DFT results

| Formula | Space group | System | Functional | Remark | Activation energy for Sc-vacancy-mediated diffusion at equilibrium under Sc-rich conditions, referenced to the most stable site [eV] | Activation energy for Al-vacancy-mediated diffusion at equilibrium under Sc-rich conditions, referenced to the most stable site [eV] | Activation energy for Sc-vacancy-mediated diffusion at equilibrium under Al-rich conditions, referenced to the most stable site [eV] | Activation energy for Al-vacancy-mediated diffusion at equilibrium under Al-rich conditions, referenced to the most stable site [eV] |
|---|---|---|---|---|---|---|---|---|
| ScAl | Pm-3m | dissolved Li, rich limits set by the pure elements or spontaneous vacancies, ignoring other compounds | optB86b-vdW on r²SCAN geometries | the same calculation in r2SCAN missed its lab check; this route is in doubt | 3.69 | 3.20 | 1.84 | 5.16 |